Simulation summary

Calculations on Au₆InSn₂ in C2/m with PBEsol yield a lattice constant a of 8.584 Å, a lattice constant b of 4.939 Å, a lattice constant c of 8.648 Å, a density of 14.39 g/cm³, a mean distance to the nearest neighbour of 2.835 Å and a β of the conventional cell of 105.1 °. Calculations on Co₂NiAl₂ in R3m with MN15-L yield a density of states within about 0.2 eV of the Fermi level of 0.820 states/eV per atom, a spin polarisation near the Fermi level of -64.84 % and a largest spin moment on one atom of 1.775 μB. With r²SCAN, we obtain for Ca₂Y₄Au₄ZnAgIn₆ in Imm2 a density of states within about 0.4 eV of the Fermi level of 0.348 states/eV per atom. Calculations on ScAlO₃ in P6₃/mmc with r²SCAN yield an electron effective mass of 0.73 m_e. With r²SCAN, we obtain for Sc₆O₃N₂ in C2/m a density of states within about 0.4 eV of the Fermi level of 0.362 states/eV per atom. With r²SCAN, we obtain for MoNi3 in P63/mmc a density of states within about 0.2 eV of the Fermi level of 0.972 states/eV per atom, a shear modulus (Hill average) of 98.89 GPa, a Young's modulus (Hill average) of 262.2 GPa, an energy relative to the Pmmn structure of 63.53 meV/atom, a Poisson's ratio (Hill average) of 0.326 and a longitudinal speed of sound in a polycrystal of 6.263 km/s. Calculations on Sr₃AsClBr₂ in P4/mmm (-0.5% isotropic strain within the (001) plane) with HSE06 yield a volume of 33.9 Å³/atom. With GAM, we obtain for Fe₅CoNi in Cm (-4.5% isotropic strain within the (100) plane) a magnetic moment of 2.39 μB/atom. Calculations on Ge₃Si₄C₃ in Cm (under an applied pressure of 8 GPa) with HSE06 (remark: doubtful: the cell's symmetry or starting geometry may have kept it from a lower structure) yield a volume of 13.2 Å³/atom. With EAM (force field), we obtain for Mo₃Pt₅ in Pmm2 a volume of 15.4 Å³/atom. With r²SCAN, we obtain for Nb₄Ta₃Mo₂ in P3̄m1 (under an applied pressure of 8 GPa) a volume of 16.8 Å³/atom. With GW (G0W0 from HSE06), we obtain for Na₃Ba₃As₂Bi in P6̄2m (under an applied pressure of 4.5 GPa) a calculated smallest direct gap of 1.610 eV.